Relaxed structures from a DFT study of SiHMe3 adsorbed on fluorinated anatase TiO2(101), with 5.2 terminal F and 5.2 bridging F per nm²

They can include metastable forms and reference structures, such as a clean host or a free molecule. Learned potentials proposed many of the starting structures, and made any amorphous part.

A slab (C3F24H10O84SiTi48), relaxed in r2SCAN+rVV10 with the first 42 atoms held:
170
Lattice="11.3252 0 0 0 10.2475 0 0 0 36" pbc="T T F"
F 3.767 3.546 5.002
F 7.538 3.544 5.002
F 11.314 3.545 5
F 1.879 8.669 5.002
F 5.65 8.667 5.001
F 9.429 8.669 5.001
F 3.764 1.224 6.089
F 7.542 1.224 6.09
F 11.317 1.224 6.089
F 1.877 6.347 6.089
F 5.652 6.347 6.089
F 9.429 6.348 6.089
Ti 3.766 3.128 6.697
Ti 7.542 3.128 6.697
Ti 11.317 3.127 6.695
Ti 1.878 8.25 6.697
Ti 5.652 8.25 6.696
Ti 9.428 8.251 6.696
O 1.878 3.411 6.979
O 5.653 3.412 6.982
O 9.428 3.411 6.98
O 3.765 8.535 6.982
O 7.541 8.535 6.98
O 11.316 8.536 6.98
O 3.765 4.921 7.495
O 7.541 4.921 7.494
O 11.316 4.92 7.494
O 1.878 10.044 7.495
O 5.653 10.044 7.493
O 9.428 10.045 7.494
Ti 3.766 0.142 7.724
Ti 7.541 0.141 7.724
Ti 11.317 0.142 7.724
Ti 1.879 5.265 7.725
Ti 5.654 5.265 7.725
Ti 9.43 5.266 7.725
O 3.767 1.957 8.402
O 7.542 1.957 8.403
O 11.316 1.958 8.403
O 1.879 7.081 8.402
O 5.655 7.081 8.403
O 9.43 7.081 8.403
O 1.878 4.925 9.568
O 5.653 4.925 9.568
O 9.428 4.925 9.567
O 3.766 10.048 9.567
O 7.54 10.048 9.567
O 11.316 10.049 9.567
Ti 3.766 1.675 10.265
Ti 7.54 1.676 10.264
Ti 11.316 1.676 10.264
Ti 1.878 6.799 10.265
Ti 5.653 6.799 10.265
Ti 9.428 6.8 10.265
O 1.879 2.019 10.468
O 5.653 2.019 10.469
O 9.428 2.019 10.468
O 3.766 7.143 10.467
O 7.541 7.143 10.469
O 11.316 7.143 10.468
O 3.766 3.508 11.026
O 7.541 3.509 11.024
O 11.316 3.509 11.024
O 1.879 8.632 11.025
O 5.653 8.632 11.025
O 9.429 8.633 11.025
Ti 1.879 3.854 11.223
Ti 5.653 3.854 11.223
Ti 9.428 3.854 11.219
Ti 3.766 8.978 11.221
Ti 7.541 8.979 11.221
Ti 11.317 8.979 11.221
O 3.766 0.587 11.907
O 7.54 0.589 11.907
O 11.317 0.589 11.907
O 1.88 5.713 11.908
O 5.652 5.712 11.908
O 9.429 5.712 11.905
O 1.876 3.556 13.096
O 5.655 3.556 13.096
O 9.428 3.554 13.092
O 3.765 8.677 13.096
O 7.54 8.679 13.094
O 11.317 8.679 13.094
Ti 3.765 0.284 13.775
Ti 7.54 0.287 13.774
Ti 11.316 0.287 13.774
Ti 1.878 5.409 13.775
Ti 5.652 5.409 13.775
Ti 9.428 5.412 13.773
O 1.878 0.632 13.978
O 5.653 0.632 13.978
O 9.428 0.637 13.974
O 3.766 5.759 13.979
O 7.539 5.758 13.976
O 11.317 5.758 13.976
O 3.766 2.122 14.525
O 7.539 2.121 14.543
O 11.318 2.121 14.543
O 1.879 7.245 14.541
O 5.652 7.245 14.54
O 9.428 7.245 14.536
Ti 9.429 2.461 14.743
Ti 7.54 7.583 14.748
Ti 11.317 7.583 14.748
Ti 1.881 2.457 14.752
Ti 5.651 2.457 14.752
Ti 3.766 7.584 14.75
O 1.883 4.345 15.433
O 5.647 4.344 15.433
O 9.428 4.349 15.423
O 3.766 9.471 15.434
O 7.543 9.47 15.427
O 11.313 9.47 15.427
O 1.903 2.185 16.61
O 5.627 2.185 16.61
O 9.428 2.198 16.606
O 3.765 7.314 16.615
O 7.54 7.315 16.608
O 11.315 7.315 16.608
Ti 1.874 4.028 17.264
Ti 5.654 4.029 17.264
Ti 9.427 4.04 17.255
Ti 3.764 9.157 17.266
Ti 7.538 9.162 17.259
Ti 11.314 9.163 17.259
O 7.543 4.382 17.49
O 11.311 4.382 17.49
O 1.879 9.497 17.51
O 5.651 9.496 17.51
O 9.427 9.486 17.515
O 3.765 4.34 17.55
O 7.543 0.759 18.008
O 11.312 0.759 18.009
O 1.882 5.875 18.027
O 5.647 5.875 18.027
O 9.427 5.884 18.042
O 3.765 0.748 18.073
Ti 1.876 1.034 18.342
Ti 5.655 1.034 18.341
Ti 9.428 1.04 18.314
Ti 3.765 6.155 18.326
Ti 7.54 6.162 18.32
Ti 11.316 6.162 18.32
F 1.761 2.933 18.903
F 5.763 2.934 18.903
F 9.426 2.947 18.901
F 3.763 8.063 18.91
F 7.53 8.065 18.906
F 11.322 8.066 18.906
F 1.795 0.57 20.025
F 5.735 0.572 20.025
F 9.427 0.627 20.012
F 0.007 5.734 20.015
F 7.523 5.733 20.014
F 3.765 5.759 20.03
H 3.759 2.447 20.393
H 5.353 4.603 21.75
H 2.196 4.607 21.767
Si 3.773 2.686 21.867
H 1.333 3.088 22.021
H 6.218 3.078 21.962
C 5.33 3.64 22.263
C 2.23 3.651 22.291
H 2.89 0.448 22.478
H 4.656 0.446 22.474
C 3.774 1.033 22.737
H 5.41 3.831 23.336
H 2.18 3.856 23.364
H 3.777 1.173 23.821

A slab (C3F24H10O84SiTi48), relaxed in r2SCAN+rVV10 with the first 42 atoms held:
170
Lattice="11.3252 0 0 0 10.2475 0 0 0 36" pbc="T T F"
F 3.767 3.546 5.002
F 7.538 3.544 5.002
F 11.314 3.545 5
F 1.879 8.669 5.002
F 5.65 8.667 5.001
F 9.429 8.669 5.001
F 3.764 1.224 6.089
F 7.542 1.224 6.09
F 11.317 1.224 6.089
F 1.877 6.347 6.089
F 5.652 6.347 6.089
F 9.429 6.348 6.089
Ti 3.766 3.128 6.697
Ti 7.542 3.128 6.697
Ti 11.317 3.127 6.695
Ti 1.878 8.25 6.697
Ti 5.652 8.25 6.696
Ti 9.428 8.251 6.696
O 1.878 3.411 6.979
O 5.653 3.412 6.982
O 9.428 3.411 6.98
O 3.765 8.535 6.982
O 7.541 8.535 6.98
O 11.316 8.536 6.98
O 3.765 4.921 7.495
O 7.541 4.921 7.494
O 11.316 4.92 7.494
O 1.878 10.044 7.495
O 5.653 10.044 7.493
O 9.428 10.045 7.494
Ti 3.766 0.142 7.724
Ti 7.541 0.141 7.724
Ti 11.317 0.142 7.724
Ti 1.879 5.265 7.725
Ti 5.654 5.265 7.725
Ti 9.43 5.266 7.725
O 3.767 1.957 8.402
O 7.542 1.957 8.403
O 11.316 1.958 8.403
O 1.879 7.081 8.402
O 5.655 7.081 8.403
O 9.43 7.081 8.403
O 1.879 4.925 9.567
O 5.654 4.925 9.568
O 9.429 4.925 9.567
O 3.767 10.049 9.568
O 7.54 10.048 9.568
O 11.316 10.049 9.567
Ti 3.767 1.675 10.264
Ti 7.542 1.675 10.264
Ti 11.317 1.676 10.264
Ti 1.879 6.8 10.265
Ti 5.654 6.8 10.265
Ti 9.429 6.8 10.265
O 1.879 2.019 10.468
O 5.654 2.019 10.469
O 9.429 2.019 10.468
O 3.767 7.143 10.468
O 7.542 7.143 10.469
O 11.317 7.143 10.468
O 3.767 3.508 11.025
O 7.542 3.508 11.025
O 11.317 3.509 11.024
O 1.879 8.632 11.025
O 5.654 8.632 11.025
O 9.429 8.632 11.025
Ti 1.879 3.854 11.221
Ti 5.654 3.854 11.222
Ti 9.429 3.854 11.221
Ti 3.767 8.978 11.222
Ti 7.541 8.979 11.222
Ti 11.316 8.979 11.221
O 3.767 0.588 11.907
O 7.542 0.588 11.907
O 11.317 0.589 11.907
O 1.879 5.712 11.906
O 5.654 5.712 11.907
O 9.429 5.711 11.906
O 1.88 3.554 13.094
O 5.654 3.555 13.095
O 9.43 3.554 13.094
O 3.767 8.678 13.095
O 7.54 8.679 13.096
O 11.317 8.68 13.094
Ti 3.768 0.285 13.775
Ti 7.542 0.285 13.775
Ti 11.318 0.286 13.774
Ti 1.88 5.41 13.774
Ti 5.654 5.41 13.775
Ti 9.428 5.409 13.774
O 1.88 0.634 13.977
O 5.655 0.633 13.978
O 9.43 0.633 13.977
O 3.767 5.758 13.976
O 7.541 5.758 13.976
O 11.317 5.756 13.977
O 3.768 2.121 14.538
O 7.542 2.121 14.537
O 11.318 2.122 14.538
O 1.879 7.245 14.536
O 5.654 7.245 14.54
O 9.428 7.245 14.533
Ti 1.88 2.459 14.746
Ti 5.655 2.459 14.749
Ti 9.429 2.458 14.748
Ti 3.767 7.582 14.75
Ti 11.316 7.58 14.747
Ti 7.542 7.582 14.751
O 1.883 4.346 15.428
O 5.654 4.346 15.431
O 9.424 4.345 15.428
O 3.768 9.469 15.431
O 7.546 9.469 15.432
O 11.319 9.47 15.43
O 1.881 2.191 16.61
O 5.656 2.191 16.61
O 9.43 2.19 16.609
O 3.765 7.313 16.611
O 7.544 7.312 16.61
O 11.312 7.309 16.602
Ti 1.88 4.037 17.26
Ti 5.656 4.034 17.262
Ti 9.429 4.033 17.259
Ti 3.769 9.155 17.262
Ti 7.545 9.153 17.263
Ti 11.319 9.152 17.258
O 3.768 4.367 17.513
O 7.542 4.365 17.514
O 11.316 4.368 17.498
O 1.882 9.49 17.512
O 5.656 9.487 17.512
O 9.433 9.48 17.522
O 3.769 0.754 18.031
O 7.545 0.752 18.028
O 11.318 0.751 18.03
O 1.879 5.876 18.039
O 5.655 5.879 18.036
O 9.428 5.88 18.031
Ti 1.881 1.037 18.317
Ti 5.657 1.033 18.325
Ti 9.432 1.032 18.326
Ti 3.767 6.157 18.333
Ti 7.543 6.157 18.336
Ti 11.314 6.152 18.331
F 1.873 2.943 18.905
F 5.655 2.937 18.908
F 9.437 2.94 18.905
F 0.026 8.048 18.898
F 3.77 8.061 18.911
F 7.533 8.058 18.911
F 1.877 0.629 20.018
F 5.659 0.612 20.019
F 9.426 0.623 20.023
F 3.769 5.727 20.025
F 7.545 5.723 20.026
F 11.298 5.68 20.013
H 1.782 8.488 20.976
H 10.11 8.124 21.221
H 1.567 6.851 21.617
C 1.466 7.912 21.848
H 0.004 0.546 22.046
Si 11.045 8.35 22.365
H 2.165 8.142 22.657
C 10.964 10.153 22.85
H 9.943 0.212 23.083
H 10.518 6.202 23.492
H 0.257 0.094 23.732
C 10.502 7.255 23.781
H 9.487 7.496 24.104
H 11.164 7.374 24.642

A slab (C3F24H10O84SiTi48), relaxed in r2SCAN+rVV10 with the first 42 atoms held:
170
Lattice="11.3252 0 0 0 10.2475 0 0 0 36" pbc="T T F"
F 3.767 3.546 5.002
F 7.538 3.544 5.002
F 11.314 3.545 5
F 1.879 8.669 5.002
F 5.65 8.667 5.001
F 9.429 8.669 5.001
F 3.764 1.224 6.089
F 7.542 1.224 6.09
F 11.317 1.224 6.089
F 1.877 6.347 6.089
F 5.652 6.347 6.089
F 9.429 6.348 6.089
Ti 3.766 3.128 6.697
Ti 7.542 3.128 6.697
Ti 11.317 3.127 6.695
Ti 1.878 8.25 6.697
Ti 5.652 8.25 6.696
Ti 9.428 8.251 6.696
O 1.878 3.411 6.979
O 5.653 3.412 6.982
O 9.428 3.411 6.98
O 3.765 8.535 6.982
O 7.541 8.535 6.98
O 11.316 8.536 6.98
O 3.765 4.921 7.495
O 7.541 4.921 7.494
O 11.316 4.92 7.494
O 1.878 10.044 7.495
O 5.653 10.044 7.493
O 9.428 10.045 7.494
Ti 3.766 0.142 7.724
Ti 7.541 0.141 7.724
Ti 11.317 0.142 7.724
Ti 1.879 5.265 7.725
Ti 5.654 5.265 7.725
Ti 9.43 5.266 7.725
O 3.767 1.957 8.402
O 7.542 1.957 8.403
O 11.316 1.958 8.403
O 1.879 7.081 8.402
O 5.655 7.081 8.403
O 9.43 7.081 8.403
O 1.88 4.926 9.576
O 5.654 4.923 9.575
O 9.426 4.924 9.577
O 3.766 10.044 9.574
O 7.542 10.043 9.575
O 11.316 10.041 9.574
Ti 3.77 1.673 10.267
Ti 7.539 1.67 10.268
Ti 11.313 1.685 10.262
Ti 1.884 6.81 10.269
Ti 5.656 6.797 10.267
Ti 9.422 6.799 10.268
O 1.878 2.025 10.466
O 5.654 2.024 10.461
O 9.428 2.022 10.467
O 3.767 7.147 10.461
O 7.542 7.146 10.463
O 11.316 7.152 10.456
O 11.316 3.503 11.044
O 3.765 3.503 11.05
O 7.542 3.502 11.051
O 1.878 8.627 11.055
O 5.655 8.623 11.062
O 9.429 8.625 11.058
Ti 1.881 3.863 11.182
Ti 5.655 3.857 11.21
Ti 9.424 3.859 11.207
Ti 3.771 8.981 11.209
Ti 7.54 8.983 11.216
Ti 11.313 8.973 11.183
O 3.776 0.582 11.915
O 7.533 0.582 11.919
O 11.312 0.58 11.908
O 1.868 5.724 11.923
O 5.653 5.714 11.919
O 9.441 5.718 11.924
O 5.657 3.549 13.111
O 1.871 3.561 13.098
O 9.431 3.553 13.113
O 3.754 8.659 13.121
O 7.555 8.661 13.126
O 11.316 8.65 13.135
Ti 11.306 0.314 13.747
Ti 3.775 0.264 13.775
Ti 7.537 0.262 13.782
Ti 1.879 5.427 13.778
Ti 5.658 5.404 13.777
Ti 9.426 5.402 13.781
O 1.878 0.632 13.951
O 5.654 0.618 13.983
O 9.425 0.634 13.961
O 3.761 5.771 13.978
O 7.549 5.767 13.979
O 11.316 5.782 14.009
O 3.767 2.109 14.547
O 7.537 2.105 14.574
O 11.316 2.105 14.566
Ti 1.89 2.462 14.63
O 5.655 7.231 14.595
Ti 5.654 2.453 14.718
Ti 9.414 2.455 14.712
O 1.864 7.227 14.654
O 9.444 7.226 14.656
Ti 3.775 7.584 14.735
Ti 7.542 7.582 14.749
Ti 11.31 7.614 14.699
O 1.883 4.317 15.445
O 5.648 4.33 15.444
O 9.432 4.327 15.447
O 11.297 9.499 15.449
O 3.762 9.467 15.464
O 7.556 9.462 15.471
O 1.918 2.12 16.591
O 5.635 2.154 16.64
O 9.405 2.15 16.636
O 3.784 7.3 16.659
O 7.531 7.297 16.661
O 11.313 7.42 16.905
Ti 1.924 4.024 17.249
Ti 5.661 3.957 17.247
Ti 9.376 3.964 17.248
Ti 11.297 9.282 17.222
Ti 3.785 9.118 17.271
Ti 7.53 9.115 17.282
O 3.78 4.315 17.524
O 7.525 4.329 17.505
O 11.317 4.271 17.53
O 1.871 9.509 17.51
O 5.65 9.468 17.542
O 9.432 9.491 17.574
O 1.889 5.798 18.002
O 9.415 5.806 18.049
O 3.763 0.723 18.135
O 7.527 0.735 18.084
O 0 0.814 18.093
Ti 1.912 1.103 18.096
O 5.651 5.84 18.075
Ti 11.294 6.04 18.179
Ti 9.383 1.053 18.326
Ti 3.801 6.136 18.296
Ti 7.528 6.138 18.325
Ti 5.658 1.026 18.362
F 1.907 2.844 18.953
F 5.662 2.904 18.958
F 9.397 2.929 18.957
F 3.713 8.039 18.953
F 7.552 8.021 18.964
F 0.088 8.88 19.654
F 0.026 6.281 19.928
F 9.383 0.624 20.05
F 3.711 5.74 20.019
F 7.546 5.679 20.026
F 1.889 0.293 20.132
F 5.658 0.579 20.068
H 2.466 7.525 20.891
Si 0.929 9.455 20.925
H 9.503 7.404 21.512
C 1.947 8.124 21.635
H 8.4 8.8 21.571
H 10.999 1.164 21.706
C 11.278 0.192 22.11
H 7.844 7.195 22.08
C 8.691 7.875 22.066
H 1.303 7.458 22.215
H 2.691 8.551 22.312
H 10.365 9.922 22.4
H 0.564 0.34 23.005
H 9.009 8.081 23.087
